When the reaction (O)2Zr(NMe2)2* + H2O → (O)2Zr(NMe2)(OH)* + HNMe2 (co-reactant's ligand exchange; following O-H* + Zr(NMe2)4 → O-Zr(NMe2)3* + HNMe2 and then O-H* + O-Zr(NMe2)3* → (O)2Zr(NMe2)2* + HNMe2; the grafted Zr is bonded to two O and one OH of the surface) on amorphous SiO<sub>2</sub> surface with 4.1 OH groups per square nanometer (periodic cell with a 1.45 nm² cross section) is calculated with r2SCAN+rVV10 (remark: one patch of a glass that a learned potential made), the equilibrium length of the product's newly created Zr-O bond is 2.02 Å and the equilibrium length of the product's newly created H-O bond is 0.99 Å.